Computed values

formula, space group, theory, result
Li2HCl, R-3m, PBEsol, elastic constant C13 13.09 GPa; elastic constant C33 66.49 GPa; elastic constant C44 23.83 GPa; Poisson's ratio (Hill average) 0.233; longitudinal speed of sound in a polycrystal 6.257 km/s; transverse speed of sound in a polycrystal 3.690 km/s
ScRhPtSn, I-4m2, PBEsol, elastic constant C13 147.8 GPa; elastic constant C33 250.7 GPa; elastic constant C44 71.44 GPa; Poisson's ratio (Hill average) 0.337; longitudinal speed of sound in a polycrystal 4.694 km/s; transverse speed of sound in a polycrystal 2.326 km/s
BeZn3S4, I-42m, PBEsol, elastic constant C13 65.87 GPa; elastic constant C33 116.8 GPa; elastic constant C44 54.78 GPa; Poisson's ratio (Hill average) 0.290; longitudinal speed of sound in a polycrystal 5.946 km/s; transverse speed of sound in a polycrystal 3.235 km/s
In2Al4P5As, P3m1, PBEsol, elastic constant C13 41.13 GPa; elastic constant C33 156.2 GPa; elastic constant C44 31.28 GPa; Poisson's ratio (Hill average) 0.287; Vickers hardness (empirical estimate) 5.791 GPa
CrTiZrN3, I4mm, PBEsol, elastic constant C13 116.8 GPa; elastic constant C33 525.8 GPa; elastic constant C44 114.7 GPa; largest spin moment on one atom 2.079 μB; Poisson's ratio (Hill average) 0.250; longitudinal speed of sound in a polycrystal 8.440 km/s
Mn4FeNi15, P4/mmm, PBEsol, elastic constant C13 164.6 GPa; elastic constant C33 301.1 GPa; elastic constant C44 153.2 GPa; largest spin moment on one atom 3.135 μB; Poisson's ratio (Hill average) 0.277
BeAg2I4, I-42m, PBEsol, elastic constant C13 17.00 GPa; elastic constant C33 27.19 GPa; elastic constant C44 11.22 GPa; Poisson's ratio (Hill average) 0.326; longitudinal speed of sound in a polycrystal 2.288 km/s; transverse speed of sound in a polycrystal 1.163 km/s
Mn2ZrGe2, I4/mmm, PBEsol, elastic constant C13 111.9 GPa; elastic constant C33 258.0 GPa; elastic constant C44 91.83 GPa; largest spin moment on one atom 2.084 μB; Poisson's ratio (Hill average) 0.308
BaCoGe, P4/nmm, PBEsol, elastic constant C13 14.80 GPa; elastic constant C33 20.78 GPa; elastic constant C44 5.99 GPa; largest spin moment on one atom 0.026 μB; Poisson's ratio (Hill average) 0.250
BaYIn2, P4/mmm, PBEsol, elastic constant C13 32.27 GPa; elastic constant C33 67.66 GPa; elastic constant C44 32.85 GPa; Poisson's ratio (Hill average) 0.297
Mg2AgGaSe4, I-42m, PBEsol, elastic constant C13 45.88 GPa; elastic constant C33 62.53 GPa; elastic constant C44 21.83 GPa; Poisson's ratio (Hill average) 0.361; longitudinal speed of sound in a polycrystal 4.085 km/s; transverse speed of sound in a polycrystal 1.904 km/s
V3Ru2Fe2, R-3m, PBEsol, elastic constant C13 127.3 GPa; elastic constant C33 311.8 GPa; elastic constant C44 75.24 GPa; largest spin moment on one atom 1.589 μB; Poisson's ratio (Hill average) 0.312; longitudinal speed of sound in a polycrystal 6.041 km/s
SrBi2TiO6, R3, PBEsol, elastic constant C13 49.40 GPa; elastic constant C33 89.42 GPa; elastic constant C44 28.64 GPa; Poisson's ratio (Hill average) 0.379
Pb4SnTe5, I4/mmm, PBEsol, elastic constant C13 3.99 GPa; elastic constant C33 127.0 GPa; elastic constant C44 15.23 GPa; Poisson's ratio (Hill average) 0.244; longitudinal speed of sound in a polycrystal 3.212 km/s; transverse speed of sound in a polycrystal 1.868 km/s
Na4InBr5, I4/m, PBEsol, elastic constant C13 9.04 GPa; elastic constant C33 44.47 GPa; elastic constant C44 6.51 GPa; Poisson's ratio (Hill average) 0.296; longitudinal speed of sound in a polycrystal 3.090 km/s; transverse speed of sound in a polycrystal 1.663 km/s
Zr2Sn2SSe7, P3m1, optPBE-vdW, elastic constant C13 8.97 GPa; elastic constant C33 25.22 GPa; elastic constant C44 7.46 GPa; Poisson's ratio (Hill average) 0.237
TiTaCo2, P4/mmm, PBEsol, elastic constant C13 168.2 GPa; elastic constant C33 338.3 GPa; elastic constant C44 85.92 GPa; Poisson's ratio (Hill average) 0.341; longitudinal speed of sound in a polycrystal 5.473 km/s; transverse speed of sound in a polycrystal 2.686 km/s
SrSiAs2, I-42d, PBEsol, elastic constant C13 31.22 GPa; elastic constant C33 46.62 GPa; elastic constant C44 17.86 GPa; Poisson's ratio (Hill average) 0.319; longitudinal speed of sound in a polycrystal 4.133 km/s; transverse speed of sound in a polycrystal 2.130 km/s
Pd5Ni, P4/mmm, PBEsol, elastic constant C13 180.7 GPa; elastic constant C33 245.4 GPa; elastic constant C44 100.8 GPa; largest spin moment on one atom 0.915 μB; Poisson's ratio (Hill average) 0.352; longitudinal speed of sound in a polycrystal 4.998 km/s
B5N4P, I-4, PBEsol, elastic constant C13 152.9 GPa; elastic constant C33 623.6 GPa; elastic constant C44 339.5 GPa; Poisson's ratio (Hill average) 0.140; Vickers hardness (empirical estimate) 44.11 GPa; longitudinal speed of sound in a polycrystal 14.37 km/s
CaCoPdGe2, I-4m2, PBEsol, elastic constant C13 83.18 GPa; elastic constant C33 165.9 GPa; elastic constant C44 52.99 GPa; largest spin moment on one atom 0.680 μB; Poisson's ratio (Hill average) 0.302; longitudinal speed of sound in a polycrystal 4.793 km/s
Ca2PbI6, P-31m, LDA, elastic constant C13 12.87 GPa; elastic constant C33 27.25 GPa; elastic constant C44 9.32 GPa; Poisson's ratio (Hill average) 0.292
NbNiSi2, P4/nmm, PBEsol, elastic constant C13 126.1 GPa; elastic constant C33 275.5 GPa; elastic constant C44 146.0 GPa; largest spin moment on one atom 0.138 μB; Poisson's ratio (Hill average) 0.242; longitudinal speed of sound in a polycrystal 7.292 km/s
LaTlSSe, R3m, PBEsol, elastic constant C13 29.42 GPa; elastic constant C33 57.10 GPa; elastic constant C44 24.35 GPa; Poisson's ratio (Hill average) 0.282; longitudinal speed of sound in a polycrystal 3.297 km/s; transverse speed of sound in a polycrystal 1.816 km/s